tetragonal Ga6PtSr (space group P4/mmm), Pt_{Ga}^{×} (5-fold site), 32 atoms/cell
functional: LDA
DOS within ~0.4 eV of EF: 0.336 states/eV per atom

tetragonal InSr2Ba (space group P4mm)
functional: r²SCAN+SOC
DOS within ~0.4 eV of EF: 0.918 states/eV per atom

rhombohedral B7N5P2 (space group R3m)
functional: GFN1-xTB (tight binding)
DOS within ~0.4 eV of EF: 0.009 states/eV per atom

orthorhombic IrTiO4 (space group Pmn2_1), Ir_{Ti}^{×}, 48 atoms/cell
functional: PBEsol
DOS within ~0.4 eV of EF: 0.326 states/eV per atom

hexagonal AgY2 (space group P-62m)
functional: WC
DOS within ~0.4 eV of EF: 0.982 states/eV per atom

rhombohedral AgSr3 (space group R-3c)
functional: PBEsol
DOS within ~0.4 eV of EF: 0.899 states/eV per atom

tetragonal Sn2Al2Ba (space group P4/nmm), Sn_{Al}^{×} (4-fold site), 30 atoms/cell
functional: r2SCAN
DOS within ~0.4 eV of EF: 0.337 states/eV per atom

LaScPd6 (space group P4/mmm), neutral La vacancy, 32-atom cell
functional: rVV10
DOS within ~0.4 eV of EF: 0.691 states/eV per atom

rhombohedral Fe17Th2H3 (space group R-3m), Ta_{Th}, 1/4 substitution
functional: MS-PBEl
DOS within ~0.4 eV of EF: 0.897 states/eV per atom
spin polarisation near the Fermi level: -12.80 %
net spin magnetic moment per cell: 68.14 μ_B
largest on-site spin moment: 2.605 μ_B

orthorhombic WNbTa6C8 (space group Immm), Nb_{Ta}^{×} (site 2 of 3), 32 atoms/cell
functional: PBEsol
DOS within ~0.4 eV of EF: 0.340 states/eV per atom

triclinic Ni3AlTe4Br4 (space group P1)
functional: LDA
DOS within ~0.4 eV of EF: 0.668 states/eV per atom

tetragonal AlCu2Ti3 (space group P4/mmm), H_{i}^{×}, 24 atoms/cell
functional: LDA
DOS within ~0.4 eV of EF: 1.001 states/eV per atom

RuRhAlSi (space group F-43m), neutral Al-on-Si antisite, 32-atom cell
functional: AM05
DOS within ~0.4 eV of EF: 0.279 states/eV per atom

orthorhombic MoTiHf2N2 (space group Amm2), S_{N} (next to 4 Hf, 1 Mo and 1 Ti), 1/8 substitution
functional: PBEsol
DOS within ~0.4 eV of EF: 0.590 states/eV per atom

orthorhombic ZnIrLa (space group Pnma), V_{Zn}^{×}, 24 atoms/cell
functional: rev-vdW-DF2
DOS within ~0.4 eV of EF: 0.491 states/eV per atom

NiAs-type IrSn (space group P63/mmc), Sb substituting for Ir, 8.33% Sb
functional: OFR2
DOS within ~0.4 eV of EF: 0.494 states/eV per atom

tetragonal Al3CuNi3Pt (space group P4mm), Ag_{Pt}, 1/4 substitution
functional: LDA
DOS within ~0.4 eV of EF: 0.411 states/eV per atom

tetragonal Ru4TaHf3 (space group P4/mmm), Mn_{Hf} (site 2 of 2), 1/12 substitution
functional: PBEsol
DOS within ~0.4 eV of EF: 0.468 states/eV per atom
spin polarisation near the Fermi level: 2.28 %
net spin magnetic moment per cell: 4.973 μ_B
largest on-site spin moment: 3.874 μ_B

tetragonal Cd2SrGe2 (space group I4/mmm), Ga_{Ge}, 1/10 substitution
functional: LDA
DOS within ~0.4 eV of EF: 0.321 states/eV per atom

A15 AuV3, Lu_{Au}, 12.5% Lu-doped
functional: PBEsol
DOS within ~0.4 eV of EF: 1.354 states/eV per atom

tetragonal SnCd3Se4 (space group P4/mmm), Sn_{Cd}^{×} (site 2 of 2), 32 atoms/cell
functional: LDA
DOS within ~0.4 eV of EF: 0.178 states/eV per atom

cubic La3CSb (space group Pm-3m)
functional: r²SCAN+SOC
DOS within ~0.4 eV of EF: 0.679 states/eV per atom

Ca4Ni3Bi8 (space group P-4m2)
functional: HISS
DOS within ~0.4 eV of EF: 0.512 states/eV per atom

tetragonal MnCu2AgSe4 (space group I-42m), S_{Se}, 25% S-doped
functional: SOGGA
DOS within ~0.4 eV of EF: 0.486 states/eV per atom
spin polarisation near the Fermi level: 50.62 %
net spin magnetic moment per cell: 2.035 μ_B
largest on-site spin moment: 2.543 μ_B

trigonal Y3Mg8Ca (space group P3m1), La_{Y} (next to 3 Ca, 12 Mg and 1 Y), 1/9 substitution
functional: r²SCAN+D3(BJ)-ATM
DOS within ~0.4 eV of EF: 0.854 states/eV per atom

tetragonal Co4FeMn3 (space group P4/mmm), Mn_{Fe}^{×}, 32 atoms/cell
functional: r2SCAN
DOS within ~0.4 eV of EF: 0.696 states/eV per atom
spin polarisation near the Fermi level: 56.43 %
net spin magnetic moment per cell: 67.49 μ_B
largest on-site spin moment: 3.149 μ_B

Hf4C3O (space group Cmmm), neutral C vacancy (site 1 of 2), 32-atom cell
functional: r2SCAN
DOS within ~0.4 eV of EF: 0.262 states/eV per atom

hP12-tungsten diboride (space group P6_3/mmc), Ga_{W}, 1/16 substitution
functional: HSE06
DOS within ~0.4 eV of EF: 0.223 states/eV per atom

Zr2In (space group P63/mmc), neutral Zr vacancy (14-fold site), 36-atom cell
functional: r²SCAN+D3(BJ)
DOS within ~0.4 eV of EF: 0.914 states/eV per atom

tetragonal AlCuPt2 (space group P4/mmm), Sn_{Al}, 1/8 substitution
functional: HISS
DOS within ~0.4 eV of EF: 0.176 states/eV per atom

MnV5B8 (space group C2)
functional: HSE06
DOS within ~0.4 eV of EF: 0.236 states/eV per atom
spin polarisation near the Fermi level: 1.29 %
largest on-site spin moment: 3.233 μ_B

tetragonal Nb5Se4 (space group I4/m), Mo_{Nb} (7-fold site), 1/15 substitution
functional: PBEsol
DOS within ~0.4 eV of EF: 0.570 states/eV per atom